At the r2SCAN+rVV10 level, a film of zirconium (0001) on lithium metasilicate (100) (remark: this method failed its lab check) shows a work of separation of 1.09 J m⁻², a W_adh (upper limit 2 × metal surface energy) of 1.09 J m⁻² and a Young–Dupré contact angle of 116 °. At the r2SCAN+rVV10 level, cubic neodymium monoselenide (100)/tetragonal barium calcium tungstate (110) (remark: this method failed a lab check: work of separation) shows a work of separation of 1.53 J m⁻². At the r2SCAN+rVV10 level, monoclinic magnesium molybdate (110)/tetragonal magnesium hydride (101) shows a work of separation of 0.76 J m⁻², a minimum interfacial distance of 1.91 Å and an interface dipole of -0.54 eV. At the r2SCAN+rVV10 level, a film of thallium (0001) on Nb-terminated Nb2AlC (0001) shows a work of separation of 2.44 J m⁻², a W_adh (upper limit 2 × metal surface energy) of 0.94 J m⁻², a Young–Dupré contact angle of 0 ° and an equilibrium interfacial distance d0 of 2.51 Å.